DFT results

DFT (r2SCAN) gives CN2Ta6 (space group P312) (under biaxial strain of -0.8% in the (10-10) plane) a density of states N(E) averaged over approximately EF ± 0.2 eV of 0.279 states/eV per atom, an energy relative to the unstrained structure of 3.294 meV atom⁻¹ and a mean in-plane stress (negative in compression) of -4.762 GPa.
DFT (PBEsol) gives Co5Pd3 (space group C2/m) (-4.5% uniaxial strain along [010]) a density of states N(E) averaged over approximately EF ± 0.2 eV of 1.031 states/eV per atom, a spin polarization around the Fermi energy of -72.61 %, a largest local magnetic moment (spin contribution) of 1.846 Bohr magnetons and a uniaxial stress (tension positive) of -16.35 GPa.
AM05 predicts that hexagonal WC (space group P-6m2) has a density of states N(E) averaged over approximately EF ± 0.2 eV of 0.145 states/eV per atom.
SCAN gives AlPbPt (space group Imma) a density of states N(E) averaged over approximately EF ± 0.2 eV of 0.242 states/eV per atom.
optB88-vdW predicts that CoFe4NiPt2 (space group Cm) (under biaxial strain of -2.25% in the (001) plane) has a density of states N(E) averaged over approximately EF ± 0.2 eV of 0.870 states/eV per atom, a spin polarization around the Fermi energy of -25.97 % and a largest local magnetic moment (spin contribution) of 2.636 Bohr magnetons.
DFT (LDA) predicts that Ru3Si2 (space group P-6m2) has a density of states N(E) averaged over approximately EF ± 0.2 eV of 1.023 states/eV per atom.
DFT (PBE) gives L10 FeNi (space group P4/mmm) a density of states N(E) averaged over approximately EF ± 0.2 eV of 0.636 states/eV per atom, an average electron speed at the Fermi level of 4.658 10⁵ m/s, a spin polarization around the Fermi energy of -45.52 % and a largest local magnetic moment (spin contribution) of 2.630 Bohr magnetons. In experiments on Fe0.5Ni0.5 (alloy, Fm-3m), the ordered moment is 2.54 μB (single crystal, for Fe, 300 K, disordered, neutron scattering).
rVV10 predicts that C2NbSi (space group P63mc) has a density of states N(E) averaged over approximately EF ± 0.2 eV of 0.432 states/eV per atom.
DFT (r2SCAN) predicts that Nb2W5 (space group C2/m) has a density of states N(E) averaged over approximately EF ± 0.2 eV of 0.405 states/eV per atom.
DFT (PBE) predicts that EuZnAlP2 (space group P21/m) (+2.25% uniaxial strain along [010]) (remark: doubtful) has a density of states N(E) averaged over approximately EF ± 0.2 eV of 0.302 states/eV per atom, a spin polarization around the Fermi energy of 19.18 % and an energy relative to the unstrained structure of 2.166 meV atom⁻¹.
DFT (PBEsol) predicts that rock-salt CTa has a density of states N(E) averaged over approximately EF ± 0.2 eV of 0.313 states/eV per atom and an average electron speed at the Fermi level of 9.604 10⁵ m/s.
WC gives a sheet of Hf2Se6V a density of states N(E) averaged over approximately EF ± 0.2 eV of 0.535 states/eV per atom, a spin polarization around the Fermi energy of 84.01 % and a largest local magnetic moment (spin contribution) of 1.208 Bohr magnetons.
DFT (PBE) predicts that O6Pb2ScV (space group P4/mmm) (remark: doubtful) has a density of states N(E) averaged over approximately EF ± 0.2 eV of 0.050 states/eV per atom.
PBE+D3(BJ) predicts that SSeSn (space group R3m) (lattice parameters set to WSSe values) has a density of states N(E) averaged over approximately EF ± 0.2 eV of 0.568 states/eV per atom and an average electron speed at the Fermi level of 7.240 10⁵ m/s.
SCAN predicts that AlAuGaSb3 (space group Imm2) has a density of states N(E) averaged over approximately EF ± 0.2 eV of 0.364 states/eV per atom.
WC predicts that CdPbTi2 (space group Pmmm) (under biaxial strain of +0.75% in the (001) plane) has a density of states N(E) averaged over approximately EF ± 0.2 eV of 0.837 states/eV per atom, an average electron speed at the Fermi level of 3.150 10⁵ m/s, an energy relative to the unstrained structure of 1.258 meV atom⁻¹ and a mean in-plane stress (negative in compression) of 1.243 GPa.
DFT (PBE) predicts that CoHf2Ni3Si4 (space group C222) (+1.5% (001) biaxial strain, out-of-plane dimension fixed) has a density of states N(E) averaged over approximately EF ± 0.2 eV of 0.553 states/eV per atom, a spin polarization around the Fermi energy of 2.52 %, a largest local magnetic moment (spin contribution) of 0.628 Bohr magnetons, an energy relative to the unstrained structure of 7.553 meV atom⁻¹ and a mean in-plane stress (negative in compression) of 5.901 GPa.
DFT (PBEsol) predicts that LaB6 (space group Pm-3m) has a density of states N(E) averaged over approximately EF ± 0.2 eV of 0.129 states/eV per atom.
WC gives GaSn3 (space group Fm-3m) a density of states N(E) averaged over approximately EF ± 0.2 eV of 0.676 states/eV per atom.
DFT (PBEsol) predicts that Al3CoCu2 (space group P4/mmm) has a density of states N(E) averaged over approximately EF ± 0.2 eV of 0.343 states/eV per atom, a spin polarization around the Fermi energy of -17.91 % and a largest local magnetic moment (spin contribution) of 0.460 Bohr magnetons.
DFT (PBEsol) gives FeO3Y (space group R-3c) a density of states N(E) averaged over approximately EF ± 0.2 eV of 0.676 states/eV per atom, a spin polarization around the Fermi energy of -66.70 % and a largest local magnetic moment (spin contribution) of 2.399 Bohr magnetons.
DFT (PBE) predicts that SnSi3Ge4 (space group R3m) (-2.25% biaxial strain in the (0001) plane, other dimensions held) has a density of states N(E) averaged over approximately EF ± 0.2 eV of 0.089 states/eV per atom, an energy relative to the unstrained structure of 13.02 meV atom⁻¹ and a mean in-plane stress (negative in compression) of -3.893 GPa.
vdW-DF-cx predicts that AgAuPdSn (space group Pm) (on the lattice of AgCuPdSn) has a density of states N(E) averaged over approximately EF ± 0.2 eV of 0.356 states/eV per atom.
AM05 predicts that C2SiTa (space group P63mc) has a density of states N(E) averaged over approximately EF ± 0.2 eV of 0.342 states/eV per atom.